Calculated properties

When Cs2Pt3US6 (space group Fmmm, no. 69) is calculated with hybrid DFT (HSE06), the calculated direct band gap is 2.18 eV.

We ran DFT (r2SCAN) on Sc$_{2}$Co$_{3}$Al (space group R$\bar{3}$m, #166) and found that its Sc 3d contribution to N(E$_{F}$) in states per eV per Sc atom is 0.57, its Co 3d contribution to N(E$_{F}$) in states per eV per Co atom is 0.53 and its Al 3p contribution to N(E$_{F}$) in states per eV per Al atom is 0.40.